Compound, Symmetry, Case, Functional, Remark, Hole eff. mass (directional harmonic avg.) [m_e]
Rb2CaH2Cl2, P4/mmm, -, PBE+D4, doubtful, 2.215
Pb2HfZrO6, P4mm, +1% biaxial strain in the (100) plane, GGA-PBEsol, doubtful, 0.578